DFT results

harmonic transition-state theory on optB88-vdW//rev-vdW-DF2 gives Rh(CH2CHCH2)3(ads) → Rh(CH2CHCH2)2(ads) + CH2CHCH2(ads) on O-covered Rh(111), initial O coverage 10.2 atoms nm⁻² (1.57 nm² surface supercell) (remark: the same calculation in rev-vdW-DF2 missed its lab check on clean surfaces' barriers; an adsorbed state may be short-lived; the path may rise further; only an estimate, as no saddle converged; may be too fast, as any rise to the separated fragments isn't counted) a log10(kf/s⁻¹) at 200 °C of 10.1, a log10(kf/s⁻¹) at 300 °C of 10.5 and a log10(kf/s⁻¹) at 400 °C of 10.9.

harmonic transition-state theory on RPBE//rev-vdW-DF2 gives the reaction Al(C2H5)Cl2* → AlCl2* + C2H5* on Al-terminated D023-ZrAl3(110) (remark: no saddle was found on the path) a log10(kf/s⁻¹) at 200 °C of 8.7, a log10(kf/s⁻¹) at 300 °C of 9.5, a log10(kf/s⁻¹) at 400 °C of 10.1, a log10 of the backward rate constant in site⁻¹ s⁻¹ at 300 °C and unit coverages of 10.2 and a log10 of the reaction probability per incident gas molecule at 300 °C of -0.1.

harmonic transition-state theory on r2SCAN+rVV10//rev-vdW-DF2 gives CH3OH* dissociation to CH3O* + H* on Br/Mo(321) with 6.3 Br atoms/nm² (1.11 nm² surface supercell) (remark: the same calculation in rev-vdW-DF2 missed its lab check on clean surfaces' barriers) a log10(kf/s⁻¹) at 200 °C of 10.7, a log10(kf/s⁻¹) at 300 °C of 11.1, a log10(kf/s⁻¹) at 400 °C of 11.4 and a log10 of the backward rate constant in site⁻¹ s⁻¹ at 300 °C and unit coverages of -2.6.

harmonic transition-state theory on optB88-vdW//rev-vdW-DF2 predicts that the reaction CH4* → CH3* + H* on Ir(100) (remark: the same calculation in rev-vdW-DF2 missed its lab check on barriers) has a log10(kf/s⁻¹) at 200 °C of 7.1, a log10(kf/s⁻¹) at 300 °C of 7.8, a log10(kf/s⁻¹) at 400 °C of 8.2, a log10 of the backward rate constant in site⁻¹ s⁻¹ at 300 °C and unit coverages of 7.5 and a log10 of the reaction probability per incident gas molecule at 300 °C of -3.2.

harmonic transition-state theory on optB88-vdW//rev-vdW-DF2 gives the reaction CH2C* → CH2* + C* on Al/Cu-terminated η2-CuAl(001) (axes b < c < a) (remark: the same calculation in rev-vdW-DF2 missed its lab check on barriers) a log10(kf/s⁻¹) at 200 °C of -7.8, a log10(kf/s⁻¹) at 300 °C of -4.2, a log10(kf/s⁻¹) at 400 °C of -1.7 and a log10 of the backward rate constant in site⁻¹ s⁻¹ at 300 °C and unit coverages of -2.5.

harmonic transition-state theory on optB88-vdW//rev-vdW-DF2 predicts that the reaction Cu(dmap)2* + H* → Cu(dmap)* + Hdmap* on Al/Cu-terminated θ-CuAl2(101) (Hdmap: 1-dimethylamino-2-propanol, dmap: 1-dimethylamino-2-propoxide) (remark: the same calculation in rev-vdW-DF2 missed its lab check on barriers; a bond is so stretched that an adsorbate may be little more than its pieces; the barrier may be far too high, as the path may not begin at the reactant's lowest pose; only an estimate, as no saddle converged) has a log10(kf/s⁻¹) at 200 °C, per site at unit coverages of 4.7, a log10(kf/s⁻¹) at 300 °C, per site at unit coverages of 6.2 and a log10(kf/s⁻¹) at 400 °C, per site at unit coverages of 7.2.

harmonic transition-state theory on rev-vdW-DF2 gives the surface reaction SiI2OH* → SiI2* + OH* on tetragonal MoSi2(110) (Mo/Si termination) (remark: this method missed its lab check on barriers) a log10(kf/s⁻¹) at 200 °C of 0.8, a log10(kf/s⁻¹) at 300 °C of 2.7, a log10(kf/s⁻¹) at 400 °C of 4.0 and a log10 of the backward rate constant in site⁻¹ s⁻¹ at 300 °C and unit coverages of 8.0.

harmonic transition-state theory on RPBE//rev-vdW-DF2 predicts that Al(CH3)Cl* → AlCl* + CH3* on Al(CH3)-precovered (5.9 nm⁻²) Al/Rh-terminated RhAl(110) (1.01 nm² surface supercell) (remark: the layer rearranges into a higher form than its reference, and a lower one may exist; a lower path, on which other bonds change too, may exist; only an estimate, as no saddle converged) has a log10(kf/s⁻¹) at 200 °C of -24.4, a log10(kf/s⁻¹) at 300 °C of -17.9, a log10(kf/s⁻¹) at 400 °C of -13.3 and a log10 of the backward rate constant in site⁻¹ s⁻¹ at 300 °C and unit coverages of -6.8.

harmonic transition-state theory on RPBE//rev-vdW-DF2 predicts that the reaction Al(CH3CH(CH2)CH3)2(EtCp)* → Al(CH3CH(CH2)CH3)(EtCp)* + CH3CH(CH2)CH3* on Al-terminated Ni2Al3(10-11) (remark: an adsorbate's ring lies on the surface, and has nearly left its metal; the barrier may be too low, as DFT didn't follow the whole path) has a log10(kf/s⁻¹) at 200 °C of 5.5, a log10(kf/s⁻¹) at 300 °C of 6.7, a log10(kf/s⁻¹) at 400 °C of 7.6 and a log10 of the backward rate constant in site⁻¹ s⁻¹ at 300 °C and unit coverages of 0.7.

harmonic transition-state theory on optB88-vdW//rev-vdW-DF2 gives the SiH3CH3* → SiH2CH3* + H* step on Co/Si-terminated CoSi(100) carrying 3.2 preadsorbed N,N'-dimethylacetamidinate (Me-amd) ligands per nm² (1.56 nm² cell, Me-amd: N,N'-dimethylacetamidinate) (remark: the same calculation in rev-vdW-DF2 missed its lab check on clean surfaces' barriers; it may split as it lands; the layer has a lower arrangement that the search missed) a log10(kf/s⁻¹) at 200 °C of 5.2, a log10(kf/s⁻¹) at 300 °C of 6.5 and a log10(kf/s⁻¹) at 400 °C of 7.5.

harmonic transition-state theory on RPBE//rev-vdW-DF2 predicts that Hf(CH3NCH2)* → Hf* + CH3NCH2* (HfSi(210), b < c < a, Si-terminated) (remark: the saddle has no imaginary mode on a rigid slab) has a log10(kf/s⁻¹) at 200 °C of -6.6, a log10(kf/s⁻¹) at 300 °C of -3.4, a log10(kf/s⁻¹) at 400 °C of -1.1 and a log10 of the backward rate constant in site⁻¹ s⁻¹ at 300 °C and unit coverages of 10.8.

harmonic transition-state theory on r2SCAN+rVV10//rev-vdW-DF2 predicts that the reaction RhCl(CO)2* → RhCl(CO)* + CO* on Si-terminated MnP-type RhSi(011) (axes b < a < c) precovered with 12.6 H per nm² (1.58 nm² surface supercell) (remark: the same calculation in rev-vdW-DF2 missed its lab check on clean surfaces' barriers; the layer rearranges into a higher form than its reference, and a lower one may exist; it may split as it lands; the barrier may be too high, as the path starts above the reactants' lowest state; the saddle has no imaginary mode on a rigid slab; may be too fast, as any rise to the separated fragments isn't counted) has a log10(kf/s⁻¹) at 200 °C of -3.3, a log10(kf/s⁻¹) at 300 °C of -0.5 and a log10(kf/s⁻¹) at 400 °C of 1.4.

harmonic transition-state theory on rev-vdW-DF2 predicts that the reaction AlH3(N(CH3)3)* → AlH2(N(CH3)3)* + H* on Al-terminated Al3Ti(110) precovered with 3.6 N(CH3)2 per nm² (1.4 nm² surface supercell) (remark: this method missed its lab check on clean surfaces' barriers; an adsorbed state may be short-lived; it may split as it lands; the layer rearranges into a higher form than its reference, and a lower one may exist; may be too fast, as any rise to the separated fragments isn't counted) has a log10(kf/s⁻¹) at 200 °C of 8.0, a log10(kf/s⁻¹) at 300 °C of 8.6 and a log10(kf/s⁻¹) at 400 °C of 9.0.

harmonic transition-state theory on rev-vdW-DF2 gives the reaction Ru(dmbd)(CO)3* → Ru(CO)3* + dmbd* on Ru(0001) precovered with 10.1 H per nm² (1.59 nm² cell, dmbd: 2,3-dimethylbutadiene) (remark: this method missed its lab check on clean surfaces' barriers; a ligand is bound by another atom than usual; the search may have missed a lower arrangement of the layer; a lower path may have been missed; only an estimate, as no saddle converged; may be too fast, as any rise to the separated fragments isn't counted) a log10(kf/s⁻¹) at 200 °C of 4.3, a log10(kf/s⁻¹) at 300 °C of 6.1 and a log10(kf/s⁻¹) at 400 °C of 7.4.

harmonic transition-state theory on rev-vdW-DF2 predicts that Hf(N(CH3)2)3* → Hf(N(CH3)2)2* + N(CH3)2* on the Hf/N-terminated HfN(100) surface (remark: this method missed its lab check on barriers) has a log10(kf/s⁻¹) at 200 °C of 2.1, a log10(kf/s⁻¹) at 300 °C of 4.1, a log10(kf/s⁻¹) at 400 °C of 5.4 and a log10 of the backward rate constant in site⁻¹ s⁻¹ at 300 °C and unit coverages of 3.9.

harmonic transition-state theory on rev-vdW-DF2 gives the reaction ZrCp2Cl2* + Si* → ZrCp2Cl* + SiCl* on Si-terminated ZrSi2(021) (axes c < a < b) (remark: this method missed its lab check on barriers; the barrier may be far too high, as the path may not begin at the reactant's lowest pose) a log10(kf/s⁻¹) at 200 °C, per site at unit coverages of 4.3, a log10(kf/s⁻¹) at 300 °C, per site at unit coverages of 5.7, a log10(kf/s⁻¹) at 400 °C, per site at unit coverages of 6.7 and a log10 of the backward rate constant in site⁻¹ s⁻¹ at 300 °C and unit coverages of 5.7.